First-principles data

| formula | space group | method | result | experimental value |
|---|---|---|---|---|
| WKSbO6 | Ima2, No. 46 | r²SCAN | density 5.35 g/cm³; energy above competing phases -27 meV/atom; cohesive energy 5.23 eV/atom | WKSbO6 (pyrochlore-related, Fd-3m): density 5.4886 g/cm³ (powder, calculated from X-ray cell) |
| Ir2Si | Pnma, No. 62 | GGA-PBEsol | density 17.12 g/cm³; energy above competing phases 33 meV/atom; states at Fermi level 0.48 per eV per atom | density 17.066 g/cm³ (X-ray) |
| ZnCa2AsN | P2_1/m, No. 11 | r2SCAN+rVV10 | density 4.03 g/cm³; energy above competing phases -36 meV/atom; cohesive energy 3.87 eV/atom | - |
| RbAlSe2O8 | P-3m1, No. 164 | r2SCAN+rVV10 | density 3.59 g/cm³; energy above competing phases 70 meV/atom; cohesive energy 4.21 eV/atom | - |
| ferroelectric lithium metaniobate | - | r²SCAN | density 4.64 g/cm³; energy above competing phases -27 meV/atom; cohesive energy 6.10 eV/atom | density 4700 kg/m³, or 4.7 g/cm³ (single crystal, trigonal 3m) |
| La3Y2Bi3 | P63/mcm | r2SCAN+rVV10 | density 7.91 g/cm³; cohesive energy 4.57 eV/atom; states at Fermi level 0.69 per eV per atom | - |
| Sn2Sb2Te4S | P-3m1, No. 164 | r2SCAN+rVV10 | density 6.17 g/cm³; energy above competing phases 29 meV/atom; cohesive energy 3.07 eV/atom | - |
| AuTc5Zr6 | P-3m1, No. 164 | r²SCAN | density 9.52 g/cm³; energy above competing phases 21 meV/atom; cohesive energy 6.20 eV/atom; states at Fermi level 0.55 per eV per atom | - |